Computed values

Calculations on Bi substituting for Te (next to 1 Cd and 3 Hg) in Cd3HgS2Te2 [R3m] (1 in 8) with r2SCAN+D3(BJ) (remark: doubtful: it includes the strain energy of another functional's geometry) yield a substitution energy of 1.3 eV. Calculations on the point defect Hg$_{\mathrm{Zn}}$ (next to 8 Pt and 4 Zn) in Pt$_5$Zn$_3$ [Cmmm] (16.7% Hg-doped) with WC yield an electronic density of states near the Fermi level (within about 0.4 eV) of 0.554 states/eV per atom. With PBEsol, we obtain for the point defect Bi$_{\mathrm{Pt}}$ in Pt$_2$Al$_3$ [P$\bar{3}$m1] (substituted fraction x = 1/12) a substitution energy of 5.1 eV. With HSE06, we obtain for the point defect S$_{\mathrm{C}}$ in zinc-blende SiC (substituted fraction x = 1/27) a computed largest gap near E$_F$ of 2.015 eV and a computed energy gap between occupied and unoccupied states of 0.212 eV. Experiment gives undoped SiC (β (cubic, 3C), F-43m) a band gap of 2.3 eV. With PBEsol, we obtain for TiMo$_2$RuN$_4$ [P$\bar{3}$m1] an electronic density of states near the Fermi level (within about 0.4 eV) of 0.609 states/eV per atom. Calculations on the point defect Sc$_{\mathrm{Ta}}$ (site 3 of 3) in Ta$_5$Ru$_3$ [P4/mmm] (substituted fraction x = 1/20) with PBEsol yield an electronic density of states near the Fermi level (within about 0.4 eV) of 0.894 states/eV per atom. Calculations on the point defect Se$_{\mathrm{S}}$ in NaScS$_2$ [R$\bar{3}$m] (substituted fraction x = 1/14) with r²SCAN yield a lattice parameter a of 3.772 angstrom, a c of 19.77 angstrom, an average bond length at the dopant site (6 nearest neighbors) of 2.787 angstrom and a change in cell volume per atom of 1.018 %. Calculations on a (100) slab of Ti$_5$As$_2$S [Pbam] (film thickness 10.2 Å) with HSE06 yield an electronic density of states near the Fermi level (within about 0.2 eV) of 0.391 states/eV per atom. With rev-vdW-DF2, we obtain for a (100) slab of NbPtPd$_4$ [Cmmm] (film thickness 5.9 Å) a workfunction of 4.9 eV. Calculations on Hf2ZrCrN4 [Pmmm] with r²SCAN yield an incompressibility of 259 GPa. Calculations on the point defect Co$_{\mathrm{Rh}}$ in CrRh [P4/mmm] (substituted fraction x = 1/16) with LAK (remark: doubtful: it includes the strain energy of another functional's geometry) yield a substitution energy of 0.8 eV. Calculations on PtCu [I4$_1$/amd] with r²SCAN yield a lattice parameter a of 3.771 angstrom and a c of 7.644 angstrom.